Simulation summary

[LAK on r2SCAN geometries] non-crystalline In–Ga–Zn oxide with [In]:[Ga]:[Zn] = 1:4:1, Ga atom (neighbours O at 1.87, 1.88 and 1.90 Å; H at 1.55 Å; nearest metal Zn at 2.83 Å; 1.55 Å from the defect) at an O vacancy holding two H (charge 0; as two H on metals; the missing O was bonded to 3 Ga; nearest metals Ga at 2.1 Å, Ga at 2.3 Å, Ga at 2.9 Å, Zn at 3.0 Å and Ga at 3.2 Å) (remark: such values missed their lab check; a learned potential made the glass; includes a lasting rearrangement of the glass): ⁷¹Ga NMR quadrupolar coupling parameter C_Q = -25.8 MHz, EFG asymmetry parameter η = 0.48
[HSE06 on r2SCAN geometries] amorphous gallium-zinc oxide (2:1 Ga:Zn), Ga atom (bonded to 4 O; 2.62 Å from the defect) at interstitial H (charge +1; as a hydroxyl; nearest metals Ga at 2.4 Å, Ga at 2.6 Å, Zn at 2.6 Å, Ga at 2.6 Å and Zn at 3.2 Å) (remark: such values missed their lab check; a learned potential made the glass): ⁷¹Ga NMR quadrupolar coupling parameter C_Q = 26.3 MHz